When Rh2ZnPtBi8 [I4/mmm] is calculated with PET-OMat-S (machine-learned potential), the bulk modulus is 65 GPa.

When intermetallic Pd₅Cu₃ [P4/mmm] is calculated with DFT-PBEsol, the bulk modulus is 191 GPa.